{"compound": "silver metagermanate", "space_group": "No. 19", "method": "HSE06 + SOC", "thermoelectric power of the undoped crystal at 600 K [uV/K]": -819}
{"compound": "SiAs₄Te₇", "space_group": "No. 164", "method": "HSE06 + SOC", "thermoelectric power of the undoped crystal at 300 K [uV/K]": -9, "thermoelectric power of the undoped crystal at 600 K [uV/K]": -51}
{"compound": "zinc selenide", "space_group": "No. 160", "method": "r2SCAN + SOC", "thermoelectric power of the undoped crystal at 900 K [uV/K]": -753}
{"compound": "bismuth selenoiodide", "space_group": "No. 62", "method": "r2SCAN + SOC", "remark": "The undoped crystal's own electrons and holes change the coefficient by 10 μV/K or more up to 10¹⁸ per cm³ at 900 K, and the second set's often at heavier doping and lower temperature too. Those values hang on the gap, and on giving electrons and holes the same relaxation time. r2SCAN usually makes a gap too narrow. HSE06 gives these bands a gap of 1.39 eV", "thermoelectric power of the undoped crystal parallel to the c axis at 900 K [uV/K]": -39}
{"compound": "Ca₄SiN₄", "space_group": "No. 14", "method": "r2SCAN + SOC", "remark": "The holes are so heavy that they may hop rather than move in bands, which the calculation assumes", "thermoelectric power of the undoped crystal at 900 K [uV/K]": -950}
{"compound": "LaAgTeS", "space_group": "No. 166", "method": "r2SCAN + SOC", "thermoelectric power of the undoped crystal parallel to the a axis at 900 K [uV/K]": 57}
{"compound": "KCuHfS₃", "space_group": "No. 63", "method": "HSE06 + SOC", "thermoelectric power of the undoped crystal at 900 K [uV/K]": -16}
{"compound": "ordered Sc₂Te₂.₅S₀.₅", "space_group": "No. 12", "method": "r2SCAN + SOC", "remark": "The undoped crystal's own electrons and holes change the coefficient by 10 μV/K or more up to 10²¹ per cm³ at 300 K, up to 10²¹ at 600 K and up to 10²¹ at 900 K, and the second set's often at heavier doping and lower temperature too. Those values, of which some even have their sign reversed, hang on the overlap, and on giving electrons and holes the same relaxation time. r2SCAN can close a real gap", "undoped thermopower at 300 K with ∇T along the direction of best electrical conduction [uV/K]": 13, "undoped thermopower at 600 K with ∇T along the direction of best electrical conduction [uV/K]": 8, "undoped thermopower at 900 K with ∇T along the direction of best electrical conduction [uV/K]": 3, "thermoelectric power of the undoped crystal along its second-best conducting axis at 300 K [uV/K]": 3}